Calculated properties

[band alignment in G0W0 (on r²SCAN's bands)] La7Ta3W4O30 (11-20) surface (space group R3), against: water: E_vac − E_VBM at the G0W0 level = 8.52 eV, EA (G0W0) = 3.26 eV, G0W0 driving force for photocatalytic hydrogen evolution at pH 7 = 0.77 eV, G0W0 driving force for oxygen evolution at pH 7 = 3.26 eV, limiting driving force for water splitting at pH 7 on the most stable surface (G0W0) = 0.77 eV
[G0W0@r²SCAN, with the vacuum from r²SCAN] double perovskite Ba2ScTaO6 (space group Fm-3m), (100) surface, atoms: as cut (remark: from the mean of two faces 2.3 eV apart): E_vac − E_VBM at the G0W0 level = 5.69 eV, EA (G0W0) = 0.48 eV
[band alignment in G0W0 (on r²SCAN's bands)] B3 AlAs (110) surface: E_vac − E_VBM at the G0W0 level = 6.36 eV, EA (G0W0) = 3.92 eV, G0W0 driving force for photocatalytic hydrogen evolution at pH 7 = 0.11 eV, G0W0 driving force for oxygen evolution at pH 7 = 1.11 eV, limiting driving force for water splitting at pH 7 on the most stable surface (G0W0) = 0.11 eV [experimental value: AlAs (F-43m): ionisation energy = 6 eV; AlAs (zincblende, F-43m): electron affinity = 3.5 eV (298 K)]
[band alignment in G0W0 (on r²SCAN's bands)] SrSnGeO5 (110) surface (space group P-1): E_vac − E_VBM at the G0W0 level = 8.54 eV, depth of the G0W0 conduction band minimum below the vacuum level at the most stable surface = 3.31 eV
[band alignment in G0W0 (on r²SCAN's bands)] rock-salt PbPo (100) surface, atoms: as cut, against: Si: E_vac − E_VBM at the G0W0 level = 5.09 eV, EA (G0W0) = 4.36 eV, electron injection barrier from Si (G0W0) = 0.25 eV, valence band barrier ΔE_v for holes from Si calculated with one-shot GW = -0.84 eV, minimum band offset relative to Si (G0W0) = -0.84 eV
[band alignment in G0W0 (on r²SCAN's bands)] Al4CO4 (100) surface (space group Cmc2_1): E_vac − E_VBM at the G0W0 level = 8.29 eV, EA (G0W0) = 2.02 eV
[band alignment in G0W0 (on r²SCAN's bands)] chalcopyrite CdGeP2 (110) surface (space group I-42d), against: InP: E_vac − E_VBM at the G0W0 level = 5.93 eV, EA (G0W0) = 4.21 eV, G₀W₀ CBO vs. InP = 0.33 eV, E_v(InP) − E_v at the G0W0 level = -0.06 eV, minimum carrier injection barrier from InP in G0W0 = -0.06 eV [experimental value: CdGeP2 (chalcopyrite, I-42d): electron affinity = 3.98 eV]
[band alignment in G0W0 (on r²SCAN's bands)] Li2MgSiSe4 (010) surface (space group Pmn2_1): E_vac − E_VBM at the G0W0 level = 7.16 eV, EA (G0W0) = 2.72 eV
[band alignment in G0W0 (on r²SCAN's bands)] MgZnO2 (space group Pmc21), (010) surface: E_vac − E_VBM at the G0W0 level = 8.31 eV, depth of the G0W0 conduction band minimum below the vacuum level at the most stable surface = 3.56 eV
[band alignment in G0W0 (on r²SCAN's bands)] CdAu2SiSe2S2 (201) surface (space group C2) (remark: from the mean of two faces 0.4 eV apart): E_vac − E_VBM at the G0W0 level = 7.14 eV, depth of the G0W0 conduction band minimum below the vacuum level at the most stable surface = 4.21 eV
[band alignment in G0W0 (on r²SCAN's bands)] Rb2HgSe2 (110) surface (space group Pbam), atoms: as cut: E_vac − E_VBM at the G0W0 level = 4.88 eV, EA (G0W0) = 1.28 eV
[band alignment in G0W0 (on r²SCAN's bands)] BiSc3S6 (001) surface (space group C2/c), against: Si: E_vac − E_VBM at the G0W0 level = 6.31 eV, EA (G0W0) = 3.42 eV, G0W0 electron injection barrier from Si at the most stable facet = 1.20 eV, energy barrier for hole injection from silicon at the most stable face in one-shot GW = 0.38 eV, minimum band offset relative to Si (G0W0) = 0.38 eV